Relaxed structures from a DFT study of Ni on Zn's site in Zn2SnO4 (P4122)

They can include metastable forms and reference structures, such as a clean host or a free molecule. Learned potentials proposed many of the starting structures, and made any amorphous part.

A periodic cell (NiO160Sn40Zn79, atomic moments summing to 2 μB), relaxed in r2SCAN with forces of up to 0.10 eV/Å left:
280
Lattice="6.133 12.266 -8.6148 6.133 12.266 8.6148 12.266 -6.133 -8.6148" pbc="T T T"
Zn 17.043 6.134 -15.096
O 18.35 7.7 -15.149
O 16.819 3.208 -13.007
O 16.836 6.078 -12.983
O 16.823 9.337 -13.005
Sn 15.334 4.705 -12.928
O 13.833 6.076 -12.872
Zn 18.397 10.89 -12.92
O 13.845 9.336 -12.84
O 19.974 9.335 -12.839
Zn 16.843 7.689 -11.848
O 15.194 4.558 -10.856
O 15.192 10.688 -10.855
Zn 13.642 -0.001 -10.768
Sn 13.702 3.067 -10.773
O 12.326 4.567 -10.823
Zn 13.644 6.133 -10.77
Sn 13.699 9.198 -10.77
Sn 19.83 9.198 -10.769
O 12.325 10.699 -10.822
O 18.458 10.7 -10.821
Zn 19.776 12.267 -10.767
O 12.326 1.567 -10.716
O 15.195 1.577 -10.686
O 12.325 7.699 -10.715
O 15.195 7.711 -10.686
O 18.457 7.698 -10.713
O 18.459 13.834 -10.714
O 21.329 13.845 -10.685
Zn 10.705 4.579 -9.696
Zn 16.838 4.579 -9.695
Zn 10.704 10.711 -9.696
Zn 16.837 10.711 -9.695
O 13.833 0.059 -8.668
O 13.845 2.927 -8.702
O 13.833 6.194 -8.669
O 7.712 9.065 -8.697
O 13.844 9.06 -8.701
O 7.658 12.349 -8.656
O 13.828 12.328 -8.668
O 19.967 12.328 -8.667
O 19.977 15.193 -8.699
Ni 12.267 -4.673 -8.613
O 10.701 0.059 -8.561
Zn 12.267 1.378 -8.615
Sn 15.334 1.435 -8.615
O 10.699 6.194 -8.561
O 16.832 6.193 -8.56
Zn 12.266 7.51 -8.614
Zn 18.399 7.51 -8.614
Sn 9.2 7.569 -8.615
Sn 15.334 7.568 -8.616
O 10.688 12.324 -8.56
O 16.83 12.327 -8.561
Zn 12.258 13.644 -8.617
Zn 18.398 13.643 -8.614
Sn 15.331 13.7 -8.615
Sn 21.468 13.703 -8.615
O 10.688 2.93 -8.531
O 10.688 9.063 -8.531
O 16.821 9.063 -8.531
O 16.819 15.196 -8.532
Zn 13.818 -1.56 -7.542
Zn 7.688 4.573 -7.542
Zn 13.823 4.574 -7.542
Zn 7.682 10.719 -7.544
Zn 13.821 10.707 -7.543
Zn 19.955 10.707 -7.542
Zn 19.957 16.839 -7.54
O 9.348 -4.552 -6.552
Sn 10.841 -3.067 -6.458
Zn 10.89 -0.001 -6.46
O 9.341 1.577 -6.545
O 12.208 1.567 -6.514
O 15.473 1.578 -6.545
Sn 10.834 3.068 -6.461
Zn 10.889 6.133 -6.46
Zn 17.022 6.133 -6.46
O 6.073 7.698 -6.513
O 9.34 7.712 -6.545
O 12.206 7.701 -6.514
O 15.472 7.711 -6.545
O 18.339 7.699 -6.514
Sn 4.702 9.2 -6.46
Sn 10.832 9.202 -6.461
Sn 16.966 9.2 -6.461
Zn 10.887 12.266 -6.461
Zn 17.021 12.266 -6.461
O 9.338 13.842 -6.54
O 12.204 13.833 -6.518
O 15.472 13.844 -6.545
O 18.339 13.833 -6.514
O 21.607 13.844 -6.545
Sn 10.829 15.332 -6.465
Sn 16.966 15.334 -6.463
Zn 17.023 18.4 -6.46
O 9.34 -1.582 -6.383
O 12.209 -1.564 -6.404
O 9.336 4.554 -6.378
O 12.208 4.567 -6.407
O 15.47 4.555 -6.377
O 6.076 10.697 -6.402
O 9.334 10.689 -6.381
O 12.206 10.701 -6.407
O 15.468 10.687 -6.377
O 18.34 10.7 -6.406
O 12.204 16.831 -6.409
O 15.469 16.821 -6.379
O 18.34 16.834 -6.408
O 21.608 16.824 -6.385
Zn 7.695 1.554 -5.388
Zn 13.827 1.556 -5.386
Zn 7.694 7.688 -5.387
Zn 13.827 7.688 -5.387
Zn 7.691 13.82 -5.39
Zn 13.825 13.82 -5.389
Zn 19.96 13.822 -5.388
Zn 19.967 19.954 -5.395
O 10.698 -0.061 -4.359
O 4.552 3.205 -4.389
O 10.688 3.207 -4.392
O 16.821 3.207 -4.392
O 4.563 6.07 -4.358
O 10.699 6.072 -4.36
O 16.835 6.074 -4.359
O 10.686 9.34 -4.393
O 16.821 9.339 -4.391
O 10.698 12.205 -4.361
O 16.831 12.205 -4.36
O 10.686 15.472 -4.394
O 16.821 15.474 -4.393
O 10.697 18.337 -4.36
O 16.831 18.338 -4.36
Zn 6.131 -1.376 -4.306
Sn 9.2 -1.437 -4.312
O 7.7 -0.062 -4.255
O 13.831 -0.06 -4.253
Sn 9.197 4.699 -4.308
Sn 15.334 4.7 -4.305
Zn 6.131 4.756 -4.306
Zn 12.267 4.757 -4.306
O 7.698 6.073 -4.253
O 13.834 6.073 -4.253
Sn 9.196 10.832 -4.31
Sn 15.331 10.831 -4.307
Zn 6.131 10.89 -4.306
Zn 12.265 10.889 -4.306
Zn 18.398 10.89 -4.307
O 7.697 12.207 -4.253
O 13.832 12.205 -4.253
O 19.965 12.206 -4.253
Sn 9.196 16.963 -4.309
Zn 12.264 17.021 -4.308
Sn 15.33 16.965 -4.309
Zn 18.4 17.023 -4.308
O 13.831 18.339 -4.254
O 7.71 3.203 -4.224
O 13.847 3.205 -4.222
O 7.711 9.337 -4.223
O 13.844 9.336 -4.221
O 19.972 9.332 -4.225
O 13.843 15.469 -4.225
O 19.98 15.473 -4.227
Zn 4.568 1.558 -3.226
Zn 10.71 1.56 -3.233
Zn 4.577 7.693 -3.235
Zn 10.713 7.693 -3.235
Zn 16.846 7.691 -3.231
Zn 10.709 13.825 -3.235
Zn 16.844 13.827 -3.236
Zn 10.71 19.959 -3.234
Zn 16.843 19.959 -3.235
Zn 7.509 0 -2.154
Sn 7.564 3.065 -2.154
Sn 13.701 3.068 -2.153
O 2.92 4.55 -2.232
O 6.191 4.566 -2.206
O 9.058 4.554 -2.237
O 12.327 4.569 -2.206
O 15.197 4.558 -2.233
Zn 7.51 6.133 -2.152
Zn 13.646 6.134 -2.153
Sn 7.567 9.198 -2.154
Sn 13.702 9.197 -2.15
Sn 19.823 9.195 -2.156
O 6.193 10.699 -2.207
O 9.059 10.689 -2.239
O 12.327 10.698 -2.205
O 15.194 10.687 -2.236
O 18.456 10.701 -2.208
Zn 7.51 12.266 -2.153
Zn 13.643 12.266 -2.153
Sn 13.698 15.33 -2.155
O 9.057 16.82 -2.238
O 12.324 16.831 -2.207
O 15.191 16.82 -2.238
Zn 13.642 18.398 -2.152
Sn 13.698 21.463 -2.154
O 2.92 1.579 -2.063
O 6.188 1.565 -2.099
O 9.061 1.578 -2.071
O 6.192 7.699 -2.098
O 9.064 7.711 -2.071
O 12.326 7.699 -2.095
O 15.198 7.711 -2.076
O 18.447 7.696 -2.078
O 9.061 13.844 -2.072
O 12.324 13.831 -2.1
O 15.196 13.843 -2.072
O 12.324 19.963 -2.098
O 15.195 19.976 -2.07
Zn 4.57 4.579 -1.08
Zn 10.705 4.579 -1.08
Zn 16.848 4.591 -1.072
Zn 10.705 10.711 -1.08
Zn 16.84 10.711 -1.08
Zn 10.704 16.845 -1.08
O 1.546 2.913 -0.077
O 7.707 2.926 -0.085
O 7.703 6.195 -0.052
O 13.845 6.191 -0.054
O 7.714 9.059 -0.084
O 13.86 9.059 -0.083
O 7.7 12.327 -0.053
O 13.834 12.327 -0.053
O 7.711 15.192 -0.085
O 13.844 15.192 -0.086
O 13.832 18.461 -0.052
Sn 3.053 1.428 0.008
O 16.875 6.218 0.045
Zn 6.135 7.51 0.002
Zn 12.275 7.508 0.005
Sn 9.205 7.568 -0.001
Sn 15.349 7.562 -0.009
Zn 12.266 13.643 0.001
Sn 9.201 13.701 -0.001
Sn 15.335 13.7 -0.001
Zn 12.266 19.779 0.002
O 4.539 2.929 0.082
O 4.567 6.194 0.054
O 10.705 6.194 0.054
O 16.853 9.049 0.077
O 4.555 9.063 0.084
O 10.692 9.063 0.086
O 10.699 12.326 0.054
O 10.687 15.196 0.085
O 10.7 18.461 0.054
O 10.688 21.334 0.084
Zn 7.688 4.573 1.072
Zn 7.69 10.707 1.074
Zn 13.822 10.707 1.073
O 6.074 7.7 2.101
O 9.342 7.711 2.07
O 12.208 7.702 2.101
O 9.339 13.843 2.07
O 12.206 13.832 2.101
O 3.2 4.554 2.235
Zn 4.755 6.133 2.154
Sn 4.701 9.201 2.153
Sn 10.832 9.202 2.156
O 6.075 10.7 2.208
O 9.335 10.69 2.24
O 12.207 10.701 2.209
Zn 10.888 12.266 2.156
Sn 10.832 15.332 2.155
O 9.335 16.82 2.24
O 12.206 16.831 2.209
Zn 10.888 18.398 2.155
Zn 7.695 7.688 3.227
Zn 7.693 13.817 3.227
O 10.686 9.342 4.226
Sn 9.195 10.837 4.313
Zn 6.134 10.89 4.309
O 10.698 12.207 4.257
Sn 9.194 16.961 4.311
O 7.713 9.337 4.392
O 7.695 12.211 4.372
O 6.19 10.694 6.405
O 9.055 10.69 6.384
Zn 7.49 12.262 6.487

A periodic cell (NiO160Sn40Zn79, charge +2), relaxed in r2SCAN:
280
Lattice="6.133 12.266 -8.6148 6.133 12.266 8.6148 12.266 -6.133 -8.6148" pbc="T T T"
O 18.379 7.69 -15.311
Zn 17.011 6.12 -15.056
O 16.818 3.216 -13.009
O 16.839 6.093 -12.996
O 16.835 9.313 -13.014
Sn 15.329 4.706 -12.926
O 13.837 6.079 -12.88
O 19.958 9.333 -12.855
Zn 18.394 10.903 -12.896
O 13.857 9.332 -12.846
Zn 16.835 7.679 -11.815
O 15.196 4.561 -10.86
O 15.198 10.68 -10.858
Zn 13.652 0.02 -10.776
Sn 13.701 3.071 -10.774
O 12.326 4.569 -10.828
Zn 13.641 6.133 -10.766
Sn 13.701 9.196 -10.769
Sn 19.827 9.196 -10.77
O 12.331 10.701 -10.828
O 18.455 10.698 -10.822
Zn 19.775 12.268 -10.764
O 12.325 1.566 -10.715
O 15.193 1.576 -10.685
O 12.326 7.7 -10.717
O 15.191 7.706 -10.682
O 18.459 7.695 -10.714
O 18.459 13.835 -10.717
O 21.331 13.852 -10.684
Zn 10.703 4.583 -9.699
Zn 16.84 4.581 -9.695
Zn 10.719 10.687 -9.704
Zn 16.838 10.708 -9.687
O 13.669 -3.293 -8.661
O 13.83 0.053 -8.673
O 13.843 2.927 -8.7
O 13.833 6.191 -8.666
O 7.716 9.095 -8.697
O 13.843 9.059 -8.699
O 13.819 12.322 -8.669
O 19.963 12.329 -8.668
O 19.974 15.193 -8.695
Ni 12.266 -4.62 -8.613
O 10.704 0.05 -8.552
Zn 12.266 1.399 -8.614
Sn 15.334 1.441 -8.613
O 10.699 6.194 -8.559
O 16.833 6.193 -8.56
Zn 12.269 7.505 -8.613
Zn 18.4 7.508 -8.612
Sn 9.203 7.572 -8.612
Sn 15.332 7.565 -8.609
O 10.644 12.313 -8.568
O 16.824 12.324 -8.56
O 7.514 12.465 -8.626
Zn 12.26 13.635 -8.619
Zn 18.391 13.641 -8.616
Sn 15.324 13.698 -8.614
Sn 21.463 13.704 -8.616
O 10.694 2.928 -8.532
O 10.691 9.064 -8.532
O 16.82 9.061 -8.527
O 16.813 15.193 -8.534
Zn 13.803 -1.495 -7.493
Zn 7.688 4.58 -7.538
Zn 13.827 4.577 -7.534
Zn 7.661 10.695 -7.509
Zn 13.821 10.701 -7.543
Zn 19.95 10.705 -7.547
Zn 19.946 16.822 -7.533
O 9.382 -4.557 -6.569
O 9.324 13.848 -6.557
O 9.346 1.573 -6.545
O 12.212 1.569 -6.513
O 15.472 1.584 -6.542
Sn 10.835 3.074 -6.459
Zn 10.892 6.136 -6.459
Zn 17.024 6.134 -6.462
O 6.074 7.707 -6.518
O 9.338 7.722 -6.545
O 12.206 7.705 -6.511
O 15.476 7.708 -6.536
O 18.339 7.698 -6.511
Sn 4.697 9.199 -6.459
Sn 10.832 9.205 -6.464
Sn 16.967 9.197 -6.457
Zn 10.893 12.266 -6.455
Zn 17.017 12.267 -6.464
O 12.191 13.837 -6.537
O 15.465 13.842 -6.544
O 18.334 13.832 -6.513
O 21.604 13.853 -6.545
Sn 10.829 15.345 -6.465
Sn 16.96 15.335 -6.465
Zn 17.023 18.403 -6.461
Sn 10.83 -3.054 -6.442
O 9.348 -1.597 -6.396
O 12.197 -1.573 -6.397
Zn 10.889 0.021 -6.447
O 9.338 4.557 -6.375
O 12.213 4.569 -6.4
O 15.478 4.566 -6.365
O 6.057 10.716 -6.408
O 9.322 10.707 -6.395
O 12.202 10.707 -6.409
O 15.47 10.681 -6.371
O 18.338 10.7 -6.402
O 12.199 16.838 -6.417
O 15.468 16.824 -6.382
O 18.339 16.835 -6.409
O 21.622 16.854 -6.4
Zn 7.694 1.561 -5.391
Zn 13.829 1.574 -5.377
Zn 7.695 7.686 -5.386
Zn 13.825 7.688 -5.391
Zn 7.732 13.829 -5.376
Zn 13.82 13.824 -5.39
Zn 19.953 13.821 -5.389
Zn 19.957 19.956 -5.39
O 10.694 -0.066 -4.362
O 4.539 3.203 -4.384
O 10.69 3.207 -4.389
O 16.83 3.215 -4.385
O 4.56 6.073 -4.354
O 10.705 6.076 -4.356
O 16.833 9.331 -4.372
O 10.684 9.351 -4.395
O 10.689 12.215 -4.37
O 16.83 12.205 -4.353
O 10.673 15.472 -4.402
O 16.82 15.478 -4.394
O 10.695 18.34 -4.367
O 16.831 18.345 -4.368
Zn 6.129 -1.371 -4.307
Sn 9.196 -1.437 -4.306
O 7.701 -0.062 -4.261
O 13.827 -0.056 -4.258
Sn 9.2 4.701 -4.304
Sn 15.344 4.707 -4.296
Zn 6.135 4.761 -4.308
Zn 12.269 4.759 -4.305
O 7.7 6.077 -4.251
O 16.854 6.08 -4.334
Sn 9.189 10.841 -4.316
Sn 15.33 10.834 -4.309
Zn 6.127 10.881 -4.292
Zn 12.258 10.895 -4.304
Zn 18.395 10.902 -4.323
O 7.68 12.217 -4.278
O 13.827 12.206 -4.252
Sn 9.192 16.97 -4.31
Zn 12.265 17.027 -4.308
Sn 15.328 16.97 -4.312
Zn 18.394 17.026 -4.309
O 13.829 18.347 -4.253
O 7.706 3.204 -4.222
O 13.855 3.218 -4.212
O 13.845 6.082 -4.24
O 7.706 9.346 -4.231
O 13.85 9.334 -4.213
O 19.958 9.314 -4.21
O 19.965 12.201 -4.248
O 13.836 15.474 -4.229
O 19.983 15.473 -4.232
Zn 4.579 1.564 -3.234
Zn 10.706 1.563 -3.229
Zn 4.58 7.697 -3.232
Zn 10.716 7.698 -3.236
Zn 16.796 7.691 -3.241
Zn 10.71 13.831 -3.232
Zn 16.842 13.836 -3.239
Zn 10.711 19.959 -3.237
Zn 16.847 19.96 -3.238
Zn 7.512 0.003 -2.157
Sn 7.561 3.066 -2.154
O 2.916 4.538 -2.216
O 6.19 4.569 -2.209
O 9.057 4.553 -2.235
O 12.333 4.574 -2.199
O 15.212 4.573 -2.215
Zn 7.515 6.136 -2.153
Zn 13.638 6.133 -2.159
Sn 7.57 9.2 -2.155
Sn 19.833 9.212 -2.167
O 6.193 10.702 -2.211
O 9.055 10.701 -2.248
O 12.33 10.706 -2.202
O 15.208 10.681 -2.231
O 18.467 10.694 -2.209
Zn 13.643 12.28 -2.156
Sn 13.697 15.338 -2.155
O 9.051 16.821 -2.245
O 12.321 16.839 -2.211
O 15.19 16.827 -2.241
Zn 13.641 18.401 -2.153
Sn 13.705 21.465 -2.154
O 6.174 1.567 -2.084
O 9.051 1.572 -2.071
Sn 13.702 3.07 -2.147
O 6.194 7.702 -2.1
O 9.071 7.719 -2.074
O 12.338 7.704 -2.078
O 15.207 7.716 -2.057
Sn 13.7 9.211 -2.15
Zn 7.511 12.266 -2.149
O 9.057 13.845 -2.078
O 12.323 13.838 -2.102
O 15.196 13.845 -2.071
O 12.323 19.977 -2.092
O 15.198 19.992 -2.067
O 2.885 1.578 -2.045
O 18.416 7.691 -1.914
Zn 4.588 4.602 -1.08
Zn 10.702 4.576 -1.082
Zn 16.872 4.562 -1.105
Zn 10.7 10.717 -1.083
Zn 16.853 10.772 -1.124
Zn 10.702 16.848 -1.083
O 7.692 2.922 -0.083
O 7.708 6.197 -0.055
O 7.72 9.063 -0.086
O 13.918 9.083 -0.076
O 7.702 12.328 -0.053
O 13.836 12.333 -0.057
O 7.709 15.193 -0.086
O 13.845 15.2 -0.084
O 13.83 18.472 -0.052
Sn 3.058 1.436 0.01
O 13.89 6.182 -0.048
O 17.018 6.332 0.014
Zn 6.14 7.514 0.002
Zn 12.276 7.5 0.004
Sn 9.211 7.569 -0.006
Sn 15.343 7.572 -0.01
Sn 9.202 13.702 -0.005
Zn 12.264 13.652 -0.001
Sn 15.334 13.707 -0.001
Zn 12.265 19.777 0
O 4.481 2.948 0.077
O 4.566 6.2 0.06
O 10.715 6.194 0.051
O 16.996 8.973 0.051
O 4.555 9.068 0.084
O 10.705 9.065 0.08
O 10.702 12.329 0.051
O 10.685 15.201 0.082
O 10.698 18.468 0.056
O 10.683 21.36 0.085
Zn 7.692 4.575 1.068
Zn 7.69 10.706 1.069
Zn 13.812 10.737 1.084
O 6.079 7.71 2.101
O 9.351 7.714 2.067
O 12.225 7.708 2.081
O 9.342 13.842 2.069
O 12.206 13.835 2.101
O 3.184 4.548 2.229
Zn 4.764 6.148 2.157
Sn 4.702 9.207 2.153
Sn 10.836 9.205 2.151
O 6.079 10.706 2.212
O 9.337 10.694 2.242
O 12.208 10.706 2.213
Zn 10.888 12.271 2.15
Sn 10.831 15.335 2.152
O 9.328 16.817 2.244
O 12.202 16.837 2.212
Zn 10.888 18.4 2.154
Zn 7.701 7.689 3.221
Zn 7.699 13.816 3.206
O 10.69 9.348 4.226
Sn 9.2 10.84 4.307
Zn 6.144 10.877 4.295
O 10.692 12.215 4.263
Sn 9.198 16.964 4.307
O 7.718 9.347 4.394
O 7.693 12.228 4.383
O 6.211 10.716 6.411
O 9.045 10.723 6.397
Zn 7.518 12.258 6.441

A periodic cell (NiO160Sn40Zn79, charge +1, atomic moments summing to 1 μB), relaxed in r2SCAN:
280
Lattice="6.133 12.266 -8.6148 6.133 12.266 8.6148 12.266 -6.133 -8.6148" pbc="T T T"
O 18.375 7.684 -15.295
Zn 17.011 6.104 -15.106
O 16.82 3.21 -13.01
O 16.836 6.086 -13.012
O 16.833 9.312 -13.021
Sn 15.331 4.702 -12.932
O 13.836 6.077 -12.877
O 19.966 9.327 -12.858
Zn 18.4 10.892 -12.919
O 13.852 9.332 -12.845
Zn 16.835 7.671 -11.832
O 15.197 4.563 -10.862
O 15.198 10.68 -10.861
Zn 13.653 0.017 -10.773
Sn 13.702 3.071 -10.772
O 12.327 4.57 -10.826
Zn 13.643 6.134 -10.769
Sn 13.701 9.197 -10.77
Sn 19.828 9.192 -10.777
O 12.329 10.702 -10.825
O 18.454 10.692 -10.83
Zn 19.772 12.261 -10.769
O 12.327 1.568 -10.716
O 15.198 1.583 -10.687
O 12.326 7.7 -10.717
O 15.194 7.708 -10.685
O 18.456 7.691 -10.718
O 18.455 13.826 -10.72
O 21.327 13.841 -10.689
Zn 10.705 4.581 -9.698
Zn 16.838 4.581 -9.697
Zn 10.711 10.706 -9.7
Zn 16.84 10.707 -9.692
O 13.836 0.069 -8.671
O 13.848 2.935 -8.701
O 13.835 6.194 -8.668
O 7.716 9.089 -8.697
O 13.846 9.061 -8.699
O 13.824 12.323 -8.67
O 19.961 12.32 -8.672
O 19.973 15.185 -8.702
Ni 12.263 -4.637 -8.607
O 10.701 0.046 -8.558
Zn 12.267 1.385 -8.617
Sn 15.338 1.446 -8.616
O 10.699 6.195 -8.562
O 16.835 6.194 -8.561
Zn 12.268 7.507 -8.615
Zn 18.4 7.509 -8.614
Sn 9.202 7.573 -8.615
Sn 15.334 7.568 -8.612
O 10.654 12.326 -8.566
O 16.828 12.321 -8.56
O 7.56 12.45 -8.626
Zn 12.261 13.639 -8.619
Zn 18.395 13.64 -8.617
Sn 15.329 13.697 -8.616
Sn 21.462 13.694 -8.62
O 10.692 2.925 -8.535
O 10.691 9.067 -8.535
O 16.823 9.061 -8.527
O 16.817 15.192 -8.533
Zn 13.833 -1.523 -7.522
Zn 7.687 4.574 -7.544
Zn 13.828 4.579 -7.536
Zn 7.665 10.725 -7.535
Zn 13.824 10.704 -7.541
Zn 19.95 10.7 -7.547
Zn 19.944 16.822 -7.544
O 9.362 -4.555 -6.563
Sn 10.832 -3.065 -6.458
Zn 10.894 0.007 -6.458
O 9.345 1.571 -6.548
O 12.21 1.566 -6.517
O 15.476 1.584 -6.545
Sn 10.834 3.069 -6.465
Zn 10.891 6.135 -6.462
Zn 17.024 6.135 -6.458
O 6.074 7.697 -6.518
O 9.339 7.719 -6.547
O 12.206 7.704 -6.515
O 15.476 7.707 -6.538
O 18.342 7.698 -6.511
Sn 4.695 9.188 -6.462
Sn 10.832 9.205 -6.466
Sn 16.968 9.196 -6.454
Zn 10.89 12.268 -6.462
Zn 17.02 12.263 -6.461
O 12.205 13.831 -6.524
O 15.471 13.839 -6.546
O 18.336 13.83 -6.514
O 21.601 13.838 -6.548
O 9.34 13.854 -6.547
Sn 10.846 15.342 -6.461
Sn 16.962 15.332 -6.463
Zn 17.022 18.4 -6.462
O 9.345 -1.597 -6.397
O 12.206 -1.579 -6.41
O 9.337 4.554 -6.38
O 12.209 4.568 -6.407
O 15.479 4.566 -6.369
O 6.064 10.698 -6.41
O 9.325 10.704 -6.394
O 12.204 10.706 -6.41
O 15.472 10.679 -6.369
O 18.341 10.696 -6.399
O 12.212 16.84 -6.409
O 15.469 16.821 -6.38
O 18.337 16.832 -6.408
O 21.604 16.822 -6.393
Zn 7.696 1.556 -5.393
Zn 13.83 1.56 -5.389
Zn 7.695 7.686 -5.39
Zn 13.825 7.688 -5.39
Zn 7.712 13.82 -5.4
Zn 13.828 13.818 -5.389
Zn 19.956 13.82 -5.389
Zn 19.96 19.953 -5.393
O 10.697 -0.07 -4.367
O 4.546 3.202 -4.389
O 10.688 3.203 -4.395
O 16.828 3.213 -4.387
O 4.564 6.072 -4.361
O 10.702 6.074 -4.361
O 10.684 9.348 -4.398
O 16.832 9.326 -4.371
O 10.693 12.209 -4.367
O 16.833 12.201 -4.354
O 10.685 15.471 -4.395
O 16.821 15.473 -4.393
O 10.699 18.34 -4.362
O 16.832 18.342 -4.364
Zn 6.13 -1.372 -4.307
Sn 9.199 -1.441 -4.313
O 7.703 -0.066 -4.263
O 13.831 -0.063 -4.261
Sn 9.199 4.699 -4.31
Sn 15.337 4.704 -4.3
Zn 6.134 4.759 -4.309
Zn 12.267 4.755 -4.31
O 7.701 6.074 -4.255
O 16.845 6.082 -4.336
Sn 9.191 10.837 -4.318
Sn 15.333 10.829 -4.304
Zn 6.126 10.884 -4.306
Zn 12.263 10.892 -4.306
Zn 18.399 10.893 -4.309
O 7.684 12.215 -4.276
O 19.966 12.202 -4.25
Sn 9.199 16.966 -4.31
Zn 12.267 17.026 -4.305
Sn 15.331 16.966 -4.311
Zn 18.397 17.024 -4.309
O 13.834 18.344 -4.251
O 7.709 3.202 -4.226
O 13.85 3.206 -4.224
O 13.836 6.076 -4.249
O 7.707 9.342 -4.231
O 13.849 9.334 -4.217
O 19.965 9.32 -4.201
O 13.832 12.202 -4.25
O 13.842 15.469 -4.227
O 19.979 15.471 -4.228
Zn 4.574 1.562 -3.23
Zn 10.707 1.558 -3.237
Zn 4.581 7.694 -3.236
Zn 10.713 7.697 -3.239
Zn 16.824 7.687 -3.209
Zn 10.711 13.827 -3.234
Zn 16.844 13.831 -3.238
Zn 10.71 19.959 -3.236
Zn 16.845 19.96 -3.237
Zn 7.514 0.001 -2.159
Sn 7.566 3.065 -2.157
Sn 13.697 3.059 -2.158
O 2.933 4.557 -2.231
O 6.194 4.567 -2.211
O 9.059 4.554 -2.24
O 12.323 4.56 -2.209
O 15.194 4.557 -2.229
Zn 7.514 6.135 -2.155
Zn 13.629 6.124 -2.158
Sn 7.567 9.199 -2.158
Sn 13.698 9.199 -2.15
O 6.191 10.701 -2.215
O 9.054 10.697 -2.248
O 12.329 10.699 -2.203
O 15.205 10.675 -2.228
O 18.465 10.7 -2.204
Zn 7.51 12.263 -2.153
Zn 13.641 12.27 -2.154
Sn 13.7 15.332 -2.156
O 9.052 16.814 -2.246
O 12.325 16.834 -2.208
O 15.192 16.823 -2.24
Zn 13.643 18.399 -2.152
Sn 13.698 21.463 -2.154
O 2.903 1.576 -2.057
O 6.184 1.564 -2.095
O 9.057 1.571 -2.074
O 6.194 7.7 -2.101
O 9.067 7.717 -2.075
O 12.327 7.701 -2.089
O 15.195 7.705 -2.066
Sn 19.844 9.222 -2.141
O 9.058 13.84 -2.079
O 12.324 13.833 -2.101
O 15.196 13.84 -2.071
O 12.324 19.969 -2.095
O 15.196 19.988 -2.068
O 18.43 7.7 -1.925
Zn 4.588 4.594 -1.078
Zn 10.702 4.575 -1.082
Zn 16.846 4.573 -1.082
Zn 10.7 10.714 -1.086
Zn 16.849 10.726 -1.095
Zn 10.703 16.843 -1.086
O 1.551 2.941 -0.065
O 7.705 2.924 -0.087
O 7.704 6.196 -0.056
O 13.835 6.18 -0.053
O 7.716 9.063 -0.088
O 13.898 9.062 -0.08
O 7.7 12.326 -0.054
O 13.835 12.325 -0.056
O 7.707 15.189 -0.09
O 13.845 15.192 -0.086
O 13.831 18.468 -0.052
Sn 3.06 1.461 0.011
O 16.886 6.218 0.037
Zn 6.139 7.513 0.001
Zn 12.266 7.506 0.003
Sn 15.335 7.533 -0.012
Sn 9.205 7.57 -0.005
Zn 12.266 13.645 -0.001
Sn 9.201 13.7 -0.005
Sn 15.335 13.699 -0.003
Zn 12.262 19.775 0
O 4.543 2.94 0.082
O 4.568 6.201 0.058
O 10.702 6.192 0.052
O 16.954 8.974 0.054
O 4.56 9.07 0.085
O 10.696 9.066 0.083
O 10.7 12.326 0.051
O 10.685 15.196 0.081
O 10.696 18.455 0.053
O 10.685 21.33 0.082
Zn 7.694 4.574 1.068
Zn 7.689 10.706 1.071
Zn 13.811 10.712 1.072
O 6.079 7.709 2.101
O 9.343 7.714 2.068
O 12.213 7.705 2.093
O 9.339 13.841 2.069
O 12.206 13.831 2.099
O 3.209 4.557 2.236
Zn 4.764 6.144 2.157
Sn 4.704 9.207 2.154
Sn 10.829 9.202 2.154
O 6.079 10.707 2.214
O 9.335 10.694 2.243
O 12.206 10.701 2.21
Zn 10.887 12.268 2.152
Sn 10.832 15.331 2.151
O 9.328 16.811 2.241
O 12.204 16.831 2.207
Zn 10.886 18.394 2.152
Zn 7.698 7.689 3.226
Zn 7.698 13.819 3.218
O 10.687 9.347 4.228
Sn 9.195 10.84 4.311
Zn 6.136 10.884 4.307
O 10.694 12.211 4.26
Sn 9.199 16.964 4.307
O 7.715 9.345 4.394
O 7.69 12.224 4.385
O 6.2 10.709 6.414
O 9.044 10.715 6.395
Zn 7.512 12.262 6.464
